With PBEsol+SOC, we obtain for CsErS2 (R-3m) (+1.2% biaxial strain in the (0001) plane) a net magnetic moment μ of 0.72 μ_B/atom.
Calculations on Ga4Pb (I4/m) (on the lattice of Al4Pb) with optB88-vdW (remark: doubtful: the pseudopotential, basis or grid may have caused an error; without LO-TO splitting) yield a highest phonon wavenumber at q = 0 (without LO–TO splitting) of 153 cm-1.